Formula; Space group; Theory; Formation energy [eV/atom]
D019 PuGa3; -; r2SCAN; -0.47
RbPb2Ta3O10; P4/mmm; r2SCAN; -2.60
TlCr2RhO8; P-3m1; r2SCAN; -1.52
YScOsO6; P-31c; r2SCAN; -2.62
FeCo7; Fm-3m; r2SCAN; -0.01
MgNbNi2; Fm-3m; r2SCAN; -0.12
CeMgNi2As2; P-3m1; r2SCAN; -0.84
Pu7AsBr12; R-3; r2SCAN+U; -1.83
AgBi6O4(AsO4)4; P-1; r2SCAN; -1.34
LiNpCl6; C2/m; r2SCAN+rVV10; -1.91
Na2BaWF8; P-1; r2SCAN+U; -3.17
Zr3Zn; P4/mmm; r2SCAN; -0.13
La2CoTi3O10; I-4m2; r2SCAN+U; -3.25
Ca8P5; Amm2; r2SCAN+rVV10; -1.27
SnP4O12; C2/c; r2SCAN; -2.15
RbLiTlBi; R3m; r2SCAN+rVV10; -0.41
Ba2LaZn2TaO8; P4/mmm; r2SCAN; -2.85
ZrRh6Ge4; P-6m2; r2SCAN; -0.67
Sc3AgAl; Cmcm; r2SCAN; -0.28
MnScIrO6; P-31c; r2SCAN+U; -1.92
CsRbAg2Br4; P4/mmm; r2SCAN+rVV10; -1.17
Cs3LiCu2Br8; C2/m; r2SCAN+U+rVV10; -1.29
BaMn3(BO3)4; R32; r2SCAN+U; -2.43
ZnInAlTeSe3; P1; r2SCAN+rVV10; -0.76
TiTaVO6; P42nm; r2SCAN+U; -3.07
Nb2VFe3; R-3m; r2SCAN; -0.08
NbPd5Cu2; I4/mmm; r2SCAN; -0.29
C20H22N8Pd; P-1; r2SCAN+rVV10; -0.04
MnScSe3; R-3; r2SCAN; -1.28
Ba2MnO3F; P4/nmm; r2SCAN+U; -2.95
Mg4PdAg2In; R-3m; r2SCAN; -0.31
needle-like SrHfSe3; Pnma; r2SCAN+rVV10; -1.86